Simulation summary

| compound | space group | case | method | remark | result |
|---|---|---|---|---|---|
| trigonal K2Pb2Ge2O7(10-10) surface | P-3 | 10.0 Å thick | HSE06 hybrid DFT | - | IP 5.45 eV |
| monoclinic Ru3Co2Ni2 | Cm | - | DFT (PBEsol) | - | E_form 0.14 eV per atom |
| tetragonal BaRuIrGe2 | I-4m2 | neutral Ge vacancy (V_Ge), 25-atom supercell | r2SCAN meta-GGA | - | average outward displacement of the defect's nearest neighbors -0.084 Å; maximum atomic displacement in the host lattice 0.252 Å |
| orthorhombic Ba2IrO3(100) surface | Immm | 7.7 Å thick | DFT-LDA | - | work function 3.44 eV |
| orthorhombic ordered Sr0.5Ca0.5Ga(110) surface | Amm2 | 9.1 Å thick | HSE12 | doubtful: it includes the strain energy of another functional's geometry | surface formation energy 0.67 J/m^2 |
| PdAgF4 | C2/m | - | PBEsol+DMFT | - | calculated band-gap energy 0.00 eV |
| NbMo2 | I4/mmm | (001) surface, 4.8 Å film | PET-OMat-S (machine-learned potential) | - | surface formation energy 3.38 J/m^2 |
| rhombohedral KZn4P3 | R-3m | S replacing P (S_P) (6-fold site), site fraction 1/12 | r2SCAN meta-GGA | - | unit-cell edge length a 4.037 Å; unit-cell parameter c 34.16 Å; average of the 6 shortest interatomic distances from the doping site 2.633 Å; relative variation of the volume per atom 0.869 % |
| tetragonal Ag2AlBO4 | I-4 | Cd replacing Al (Cd_Al), site fraction 1/4 | HSE06 hybrid DFT | - | calculated max. energy gap near EF 1.778 eV; calculated HOMO-LUMO energy gap ΔEHL 0.000 eV |
| tetragonal CsRbPdH4 | I-4m2 | - | DFT (PBEsol) | - | polycrystalline longitudinal sound velocity 2.429 km s⁻¹; S-wave velocity of the polycrystalline material 1.258 km s⁻¹; Debye temperature from elastic wave velocities 148.9 K |
| stannite CuZn2InS4 | I-42m | (100) surface, 13.6 Å film | DFT-LDA | doubtful: it includes the strain energy of another functional's geometry | surface formation energy 1.21 J/m^2 |
| hexagonal Mg2RuSn | P6_3/mmc | - | DFT (PBEsol) | - | lowest Γ-point phonon frequency excluding acoustic modes (imaginary reported as negative) 69.09 cm^-1 |